Computed values

PrOs2Si2 (I4/mmm) | r2SCAN meta-GGA | Os–Si nearest-neighbor distance: 2.39 Å | Pr–Os nearest-neighbor distance: 3.26 Å
Rb3GdSi2O7 (P63/mmc) | r2SCAN meta-GGA | Si–O nearest-neighbor distance: 1.63 Å | Gd–O nearest-neighbor distance: 2.31 Å | Rb–O nearest-neighbor distance: 2.87 Å